Calculated properties

| crystal | case | functional | Hirshfeld spin population on the phosphine ligand |
|---|---|---|---|
| gaseous YCl3(PH3)⁻ | doublet, anion of: trichloro(phosphine)yttrium | ωB97X-D3(BJ) | 0.26 |